Computed values

When an N atom (bonded to 2 C) of intact adsorbed pyridine on bare (100) face of diamond, reconstructed 2×1 with symmetric dimers (adsorption density 0.99 nm⁻²) is calculated with r²SCAN ΔSCF on r²SCAN+rVV10 geometries (remark: less sure, as electrons probably drifted into a level that the hole pulls down), the core-level N 1s binding energy (from the vacuum level of the adsorbate-free surface, calibrated to one measured line) is 403.77 eV.

We ran ωB97M-V/SMD//B3LYP-D4 on the aqueous cleavage of the Ge-Ge bond of GeH(OH)2-GeH3 (a cluster model of germanium) by HF2⁻ with NH4⁺ (3 further explicit waters, etchant at 1 mol/L, its parts already together, associative path) (remark: this method missed its lab check) and found that its electronic energy of the product complex relative to the separated reactants is -71.6 kJ/mol.

We ran HSE06 on r²SCAN+rVV10 geometries on Sr-Hf co-doped wurtzite AlN with 8.33% Sr and 8.33% Hf on the cation sites (zero stress, single Al40Sr4Hf4N48 SQS, lowest-energy unconstrained switching path found, 48 f.u. reversed) and found that its theoretical band gap (at the transition state) is 3.44 eV.

We ran RPBE on O diffusion along the Σ9 (221)[1-10] STGB in bcc W (remark: the same calculation in r2SCAN missed its lab check) and found that its energy of the substitutional O above the most stable state of O there is 0.61 eV and its energy of the interstitial O above the most stable state of O there is 0.00 eV.

We ran r²SCAN+rVV10//rev-vdW-DF2 on OH* on Mo(110) at an acac precoverage of 2.3 nm⁻² (1.75 nm² cell, acac: acetylacetonate) (remark: the same calculation in rev-vdW-DF2 missed its lab check on clean surfaces; the layer rearranges into a lower form than its reference; the clean surface's cell may differ in width) and found that its change in adsorption energy from the clean surface (positive if weaker) is 0.20 eV.

We ran HSE06 on a manganese-for-gallium substitution complexed with an aluminum-for-gallium substitution (MnGa–AlGa) in wurtzite GaN (P63mc, #186) (charge 0, spin 2, about Cs symmetry, nucleus: N with 1 Al at 1.87 Å, 2 Ga at 1.94 Å and 1 Mn at 2.02 Å, 2.02 Å from the atom with the most spin) and found that its isotropic ¹⁴N hyperfine coupling a is 2.65 MHz, its axial ¹⁴N hyperfine coupling b (A∥ = a + 2b) is 0.66 MHz, its quadrupole coupling eQVzz/h of ¹⁴N is -1.37 MHz, its field-gradient asymmetry η is 0.22, its net spin on the atom (in its Voronoi cell) is 0.062 electrons and its net s spin on the atom (in its PAW sphere) is 0.003 electrons.

We ran optB86b-vdW on r²SCAN geometries on gallium diffusing by the vacancy mechanism in Al3Ru2 (I4/mmm, #139) (replacing aluminum, with an aluminum-site vacancy as its partner) (remark: the same calculation in r2SCAN missed its lab check; an upper bound) and found that its activation energy of diffusion at a fixed vacancy concentration is 0.77 eV.

When Mo(NH3)(PF3)4 on Mo/N-terminated β-Mo2N(001) is calculated with rev-vdW-DF2 (remark: some starts fell apart, so it may be short-lived), the shortest bond from adsorbate Mo to surface Mo is 3.23 Å, the shortest bond from adsorbate F to surface Mo is 2.25 Å, the longest Mo-P bond length within the adsorbate is 2.32 Å, the longest F-P bond length within the adsorbate is 1.72 Å and the Mo-N bond length within the adsorbate is 2.34 Å.